First-principles data

r2SCAN+SOC gives TaRu5Si4 (space group P4/mmm) (at 8 GPa) a density of states within about 0.2 eV of the Fermi level of 0.333 states/eV per atom. HSE06 hybrid DFT gives CuAu2InSb2 (space group P-4m2) (in the unit cell of AgAu2InSb2) a density of states within about 0.2 eV of the Fermi level of 0.271 states/eV per atom. DFT (PBEsol) predicts that ScPt2Ag (space group I4/mmm) has a density of states within about 0.2 eV of the Fermi level of 0.351 states/eV per atom, a mean Fermi velocity of 6.108 10⁵ m/s, a shear modulus (Hill average) of 74.80 GPa, a Young's modulus (Hill average) of 197.1 GPa, an elastic constant C11 of 243.8 GPa and an elastic constant C12 of 133.1 GPa. r2SCAN meta-GGA gives ordered Hf0.5Zr0.5Cu (space group P4mm) a density of states within about 0.2 eV of the Fermi level of 0.542 states/eV per atom, a mean Fermi velocity of 4.771 10⁵ m/s, a Drude plasma energy (mean over directions) of 4.809 eV, a Drude plasma energy (in the basal plane) of 5.148 eV, a Drude plasma energy (along c) of 4.046 eV and a resistivity times mean free path, ρλ (mean over directions) of 11.32 10⁻¹⁶ Ω m². HSE06 hybrid DFT predicts that Sn2Ge4SiC (space group Fmm2) (+1.6% [001] uniaxial strain) has a density of states within about 0.2 eV of the Fermi level of 0.009 states/eV per atom, an energy relative to the unstrained cell of 1.867 meV/atom and a uniaxial stress, positive in tension of 1.710 GPa. HSE06 hybrid DFT gives In3Sb2 (space group P-3m1) a density of states within about 0.2 eV of the Fermi level of 0.309 states/eV per atom. LDA+SOC predicts that VZn5 (space group P2/m) (in the unit cell of ZrZn5) has a density of states within about 0.2 eV of the Fermi level of 0.463 states/eV per atom. r2SCAN+SOC predicts that TaVGe (space group Fmmm) (in the unit cell of TaNbGe) has a density of states within about 0.2 eV of the Fermi level of 0.704 states/eV per atom. r2SCAN meta-GGA predicts that PdIn2 (space group Fm-3m) has a density of states within about 0.2 eV of the Fermi level of 0.359 states/eV per atom and a mean Fermi velocity of 12.27 10⁵ m/s. r2SCAN meta-GGA predicts that YMgPd6 (space group P4/mmm) (in the unit cell of CaMgPd6) has a density of states within about 0.2 eV of the Fermi level of 0.839 states/eV per atom. HSE06 hybrid DFT predicts that CaPr2S3 (space group P-3m1) has a density of states within about 0.2 eV of the Fermi level of 0.313 states/eV per atom, a spin polarisation near the Fermi level of 24.66 % and a largest spin moment on one atom of 2.015 μB. DFT-LDA gives MgYZn2Al (space group I-4m2) (in the unit cell of MgYZn2In) a density of states within about 0.2 eV of the Fermi level of 0.497 states/eV per atom. optB86b-vdW predicts that NbPt2 (space group Fd-3m) has a density of states within about 0.2 eV of the Fermi level of 1.173 states/eV per atom. r2SCAN meta-GGA gives Hf2B3C (space group Imm2) (in the unit cell of Y2B3C) a density of states within about 0.2 eV of the Fermi level of 0.341 states/eV per atom. r2SCAN+rVV10 gives CaPd2PSi (space group I4mm) (in the unit cell of CaPd2PAs) a density of states within about 0.2 eV of the Fermi level of 0.424 states/eV per atom. r2SCAN meta-GGA gives Pt2Cd (space group P-3m1) (in the unit cell of Pt2Ag) a density of states within about 0.2 eV of the Fermi level of 0.477 states/eV per atom, a mean Fermi velocity of 7.275 10⁵ m/s, a Drude plasma energy (mean over directions) of 6.875 eV, a Drude plasma energy (in the basal plane) of 7.698 eV, a Drude plasma energy (along c) of 4.828 eV and a resistivity times mean free path, ρλ (mean over directions) of 8.467 10⁻¹⁶ Ω m². GAM predicts that CuAl7 (space group Pmmm) (in the unit cell of AgAl7) has a density of states within about 0.2 eV of the Fermi level of 0.390 states/eV per atom. DFT (PBEsol) predicts that Zr2TiN (space group P63/mmc) has a density of states within about 0.2 eV of the Fermi level of 0.952 states/eV per atom, a shear modulus (Hill average) of 69.98 GPa, a Young's modulus (Hill average) of 180.1 GPa, an elastic constant C11 of 256.9 GPa, an elastic constant C12 of 112.5 GPa and an elastic constant C13 of 69.72 GPa. HISS+SOC gives CaScNi2Al4 (space group Amm2) a density of states within about 0.2 eV of the Fermi level of 0.365 states/eV per atom. DFT (PBEsol) predicts that ZrNbCO (space group P4/mmm) has a density of states within about 0.2 eV of the Fermi level of 0.384 states/eV per atom, a mean Fermi velocity of 7.522 10⁵ m/s, a shear modulus (Hill average) of 137.8 GPa, a Young's modulus (Hill average) of 353.1 GPa, an elastic constant C11 of 482.8 GPa and an elastic constant C12 of 274.1 GPa. DFT (PBEsol) gives Nb2CSb (space group P63/mmc) (on the lattice of Hf2CSb) a density of states within about 0.2 eV of the Fermi level of 0.692 states/eV per atom. HSEsol gives ordered In0.5Ga0.5Pd (space group Cmcm) a density of states within about 0.2 eV of the Fermi level of 0.231 states/eV per atom. WC gives TiVZn4 (space group P4/mmm) a density of states within about 0.2 eV of the Fermi level of 0.617 states/eV per atom. HISS gives Ti2VSi3 (space group Amm2) a density of states within about 0.2 eV of the Fermi level of 0.295 states/eV per atom.